Task: estimate the DD-r²SCANH with spin-orbit coupling result for triclinic BeBaSi2Te6 (#1).
Answer: DD-r²SCANH Eg(min. direct) − Eg(fundamental) 0.32 eV

Q: What does DD-r²SCANH with spin-orbit coupling give for rhombohedral LuNaSe2 (#166)?
A: The DD-r²SCANH Eg(min. direct) − Eg(fundamental) is 1.24 eV.

Q: What does DD-r²SCANH give for normal spinel Mg2TiO4 (Fd-3m)?
A: The DD-r²SCANH Eg(min. direct) − Eg(fundamental) is 0.00 eV.

Q: What does DD-r²SCANH with spin-orbit coupling give for orthorhombic TaTlB2O6 (#31)?
A: The DD-r²SCANH Eg(min. direct) − Eg(fundamental) is 0.00 eV.

Task: estimate the DD-r²SCANH with spin-orbit coupling result for monoclinic Ba2Se2O7 (#11).
Answer: DD-r²SCANH Eg(min. direct) − Eg(fundamental) 0.04 eV

Task: estimate the DD-r²SCANH with spin-orbit coupling result for Na2PdS2 (Cmc21).
Answer: DD-r²SCANH Eg(min. direct) − Eg(fundamental) 0.55 eV

Q: What does DD-r²SCANH with spin-orbit coupling give for monoclinic LiRbSi2O5 (#9)?
A: The DD-r²SCANH Eg(min. direct) − Eg(fundamental) is 0.00 eV.

Q: What does DD-r²SCANH give for c-sodium thiophosphate?
A: The DD-r²SCANH Eg(min. direct) − Eg(fundamental) is 0.00 eV.

Task: estimate the DD-r²SCANH with spin-orbit coupling result for tetragonal ordered Ba0.2Sr0.8O (#87).
Answer: DD-r²SCANH Eg(min. direct) − Eg(fundamental) 0.00 eV

Q: What does DD-r²SCANH give for monoclinic Be2MgH6 (#5)?
A: The DD-r²SCANH Eg(min. direct) − Eg(fundamental) is 0.41 eV.